non-crystalline Al2SiO5, reaction Al-O + H2O → Al-OH + H-O of one molecule with one Al-O bond, one representative bond, d(Al–O) = 1.8 Å, forming ∠Al–O–Al = 123° and 127°, attacked Al bound to 4 O, leaving O to 3 Al; PBE0-D3(BJ) on r2SCAN+rVV10 geometries (remark: barely checked against measurements; a learned potential made the glass; other bonds change too; probably about 0.2 eV too low, to judge by coupled cluster on molecules; the search is unsure in glasses with a metal; the attacked bond doesn't fully break); TS energy (relative to the isolated molecule and bare glass) 1.73 eV; activation energy relative to the molecule's lowest-energy state next to the bond 0.98 eV
amorphous InGaZnO4 quenched at 270 K/ps, O atom (bonded to 2 In and 1 Ga; to 3 In and 1 Ga without the defect; 2.99 Å from the defect) at an O vacancy holding one H (charge -1; as H on metal; the missing O was bonded to 2 In and 1 Ga; nearest metals In at 1.8 Å, Ga at 2.1 Å, In at 2.4 Å, In at 3.5 Å and Ga at 3.5 Å); r²SCAN (remark: such values missed their lab check; a learned potential made the glass; it may ionize in a larger cell; metals trap two of the electrons, and in HSE06 such forms are almost never as stable as charge +1); C_Q(¹⁷O) 3.91 MHz; electric-field-gradient (EFG) asymmetry η 0.55
bare TiSi2(001) in the C54 phase, HfCl4 adsorbed on a full inhibitor layer of 3-hexyne (bound by hexyne → C6H9* + H*; 2.6 per nm²), less one molecule per cell,, 1.57 nm² supercell; transition-state theory on rev-vdW-DF2//r2SCAN+rVV10 (remark: not checked against measurements; the slab has a lower form; with estimated vibrations); Arrhenius parameter Ea of molecular desorption at 250 °C 3.00 eV; common logarithm of k_des in s⁻¹ for the molecularly adsorbed species leaving intact at 150 °C -18.1; common logarithm of k_des in s⁻¹ for the molecularly adsorbed species leaving intact at 250 °C -11.2; common logarithm of k_des in s⁻¹ for the molecularly adsorbed species leaving intact at 350 °C -6.6
*CH3C(C)CC(CH2)CH2 + *O → *CH3C(C)CC(CH)CH2 + *OH on Ru(10-15); rev-vdW-DF2; length of the breaking C-H bond in the transition state 1.44 Å; H···O distance in the TS geometry (bond making) 1.36 Å; ν‡ (magnitude of the imaginary frequency, fixed slab) 1656 cm-1; Bader charge on the adsorbate in the transition state (net) -1.83 e; zero-point energy correction to the forward activation energy -0.15 eV